r²SCAN+rVV10 run on rhombohedral Na4CdP2 (R-3m) finished: vibrational free energy at 50 K = 29 meV per atom, vibrational free energy at 100 K = 25 meV per atom, vibrational free energy at 200 K = 4 meV per atom, vibrational free energy at 298 K = -28 meV per atom, vibrational free energy at 600 K = -168 meV per atom, vibrational free energy at 1000 K = -414 meV per atom
r2SCAN run on cubic PtAg3 (Pm-3m), 3d core orbital of silver, reference: silver, in space group 225 finished: core-electron binding energy (CEBE) measured from the Fermi level = 367.83 eV, ΔBE = -0.47 eV, core-level binding energy shift due to initial-state effects = -0.48 eV, final-state screening contribution to the chemical shift = 0.01 eV
r2SCAN run on SrSeO3 (P21/m) (remark: has imaginary modes; without LO-TO splitting) finished: top zone-centre optical mode = 809 1/cm
r2SCAN run on Rh2Cu3Zn3 (Pmmm) finished: ħω_p = 5.3 eV, RMS Fermi speed = 0.72 ×10⁶ m/s, density of states at the Fermi level for both spins = 0.26 per eV per atom, λ = 0.17, electron-phonon coupling parameter for transport = 0.19, phonon energy at which the cumulative transport electron-phonon coupling reaches half its total = 15 meV
r2SCAN run on orthorhombic PbZrO3 (Amm2) finished: refractive index n_a (E ∥ a) = 2.377, n_b = 2.355, refractive index for light polarized along the c axis = 2.293 [measured: PbZrO3 (Pbam): refractive index 2.2 (at 589 nm, greatest principal value)]
r2SCAN run on hexagonal Ti2AlN (P63/mmc) finished: a-axis resistivity at 300 K = 16 μΩ-cm, electrical resistivity along the c axis at 300 K = 24 μΩ-cm [measured: resistivity 25 μΩ cm (MAX phase, 300 K, residual resistivity ratio 8.5), resistivity 25 μΩ cm (300 K, residual resistivity ratio 8.6)]
r²SCAN+SOC run on orthorhombic MgB7 (Imma), electrons in the conduction band finished: Seebeck coefficient S at T = 300 K and doping concentration 1e+18 cm⁻³ = -588 uV/K, Seebeck coefficient S at T = 300 K and doping concentration 1e+19 cm⁻³ = -390 uV/K, Seebeck coefficient S at T = 300 K and doping concentration 1e+20 cm⁻³ = -196 uV/K, Seebeck coefficient S at T = 300 K and doping concentration 1e+21 cm⁻³ = -39 uV/K
HSE06+SOC run on Sr2Ca3Sb4 (P21/c) finished: intrinsic carrier density at 300 K = 4.3e+15 per cm³, intrinsic carrier density at 600 K = 1.8e+18 per cm³, intrinsic carrier density at 900 K = 1.8e+19 per cm³
HSE06+SOC run on cubic Cd4TeSe3 (P-43m), hole transport finished: Seebeck coefficient S at T = 900 K and doping concentration 1e+18 cm⁻³ = 651 uV/K, Seebeck coefficient S at T = 900 K and doping concentration 1e+19 cm⁻³ = 454 uV/K, Seebeck coefficient S at T = 900 K and doping concentration 1e+20 cm⁻³ = 263 uV/K, Seebeck coefficient S at T = 900 K and doping concentration 1e+21 cm⁻³ = 113 uV/K
r²SCAN+U and HSE06 run on triclinic FeAlW2O8 (P-1) finished: largest ω_LO among the polar modes = 846 1/cm
r2SCAN run on scheelite-type CaMoO4 (I41/a) finished: vibrational free energy at 50 K = 70 meV per atom, vibrational free energy at 100 K = 68 meV per atom, vibrational free energy at 200 K = 59 meV per atom, vibrational free energy at 298 K = 42 meV per atom, vibrational free energy at 600 K = -46 meV per atom, vibrational free energy at 1000 K = -217 meV per atom
r²SCAN+SOC run on trigonal BaSrAg2As2 (P-3m1) (remark: The undoped crystal's own electrons and holes change the coefficient by 10 μV/K or more up to 10¹⁸ per cm³ at 600 K and up to 10¹⁹ at 900 K, and the second set's often at heavier doping and lower temperature too. Those values hang on the gap, and on giving electrons and holes the same relaxation time. r2SCAN usually makes a gap too narrow. HSE06 gives these bands a gap of 0.52 eV) finished: electrical conductivity per relaxation time σ/τ of the undoped material at 300 K = 0.0037 ×10¹⁸ per Ω m s, electrical conductivity per relaxation time σ/τ of the undoped material at 600 K = 0.18 ×10¹⁸ per Ω m s, electrical conductivity per relaxation time σ/τ of the undoped material at 900 K = 1.1 ×10¹⁸ per Ω m s
r2SCAN run on Cr2AlC MAX phase (P63/mmc) finished: mean CLTE (1000 K) = 11.8 ×10⁻⁶ K⁻¹, mean CLTE (1300 K) = 12.0 ×10⁻⁶ K⁻¹
r²SCAN and HSE06 run on La3MnFeS7 (P63) (remark: signs depend on the cell's orientation) finished: piezoelectric stress coefficient e14 = 0.05 C m⁻², piezoelectric stress coefficient e15 = -0.20 C m⁻², piezoelectric stress coefficient e31 = -0.27 C m⁻², piezoelectric stress coefficient e33 = 1.55 C m⁻²
r²SCAN+SOC run on monoclinic Sr3Ga2N4 (C2/c), electrons in the conduction band finished: Seebeck coefficient S at T = 600 K and doping concentration 1e+18 cm⁻³ = -408 uV/K, Seebeck coefficient S at T = 600 K and doping concentration 1e+19 cm⁻³ = -218 uV/K, Seebeck coefficient S at T = 600 K and doping concentration 1e+20 cm⁻³ = -76 uV/K
r²SCAN+rVV10 run on monoclinic LaBi3S6 (P21/m) finished: average on-site force constant of La = 112 N/m, average on-site force constant of Bi = 101 N/m, average on-site force constant of S = 86 N/m